First-principles data

COOH adsorbed on (110)-oriented Mo precovered with ethylbenzene at 1.7 × 10¹⁴ molecules/cm², 1.75 nm² cell, PhEt: ethylbenzene by rev-vdW-DF2 (remark: the search may have missed a lower arrangement of the layer) → smallest bond length between O of the adsorbate and Mo of the surface 2.21 Å, smallest bond length between C of the adsorbate and Mo of the surface 2.10 Å, length of the longest O-C bond within the adsorbed species 1.37 Å, intramolecular O–H bond length of the adsorbed species 0.98 Å